DFT results

GW (G0W0@PBEsol) gives 4H-CSi (under biaxial strain of +1% in the (11-20) plane) a calculated lowest direct bandgap of 4.177 eV. When unstrained CSi (3C, F-43m) is measured, the smallest direct gap is 6.0 eV (298 K).
HSE06@PBE predicts that S2Se4Sn3 (space group P3m1) (uniaxial [1-100] strain of +0.75%) has a calculated lowest direct bandgap of 1.654 eV.